First-principles data

| Crystal | Space group | Case | Theory | Energy of substitution [eV] |
|---|---|---|---|---|
| tetragonal TiTaC2 | P4/mmm | point defect Nb(Ti), 1 in 8 | r2SCAN | 0.9 |